Computed values

reaction Sc(N(CH3)2)2* → Sc(CH3NCH2)(N(CH3)2)* + H* on Al/Sc-terminated Al3Sc(111); RPBE//rev-vdW-DF2 (remark: this method puts whole depositions too far uphill); reaction energy for separately adsorbed reactants and products: 0.16 eV